Calculations on Sc in place of Al paired with a vacancy of N at the 180° domain wall on (11-20) in wurtzite AlN (the armchair inversion boundary, charge +1, defect at (0.333, 0.667, 0) and (0.333, 0.667, -0.5) of the non-polar parent's cell, one defect per 107 Å² of wall, wall moving held flat) with PBEsol on r2SCAN+rVV10 geometries (remark: not checked against measurements) yield a barrier to domain-wall motion in the defect-free reference, same wall area of 1.873 eV. Calculations on a hydrogen ion (proton) bound to O at the 180° ferroelectric domain wall on (010) in polar orthorhombic (Pca2₁) HfO₂ (locally Pbca boundary, tetragonal motif reversed, polar layers not offset, defect with charge +1 at (0.25, 0.75, 0.25) in the paraelectric parent cell, O site in 3-fold coordination, 53 Å² of boundary per defect, boundary motion via O ions crossing the metal-atom plane) with r2SCAN on r2SCAN+rVV10 geometries (remark: not checked against measurements) yield a barrier to domain-wall motion in the defect-free reference, same wall area of 0.856 eV. Calculations on a proton bound to O at the 180° domain wall on (100) in tetragonal BaTiO3 (epitaxially strained to SrTiO₃ (a and b fixed), charge state q = +1, defect at fractional coordinates (0.5, 0.5, 0) of the non-polar parent cell, one defect per 65 Å² of wall, planar wall motion) with r2SCAN+rVV10 (remark: not checked against measurements) yield a barrier to domain-wall motion in the defect-free reference, same wall area of 0.296 eV. Calculations on W_Ti at the 180° (100) domain wall in tetragonal PbTiO₃ (epitaxially strained to SrTiO₃ (a and b fixed), charge state q = +2, defect at fractional coordinates (0.5, 0.5, 0.5) of the non-polar parent cell, one defect per 65 Å² of wall, planar wall motion) with HSE06 on r2SCAN+rVV10 geometries (remark: not checked against measurements; may not be converged with the cell's length) yield a barrier to domain-wall motion in the defect-free reference, same wall area of 0.402 eV.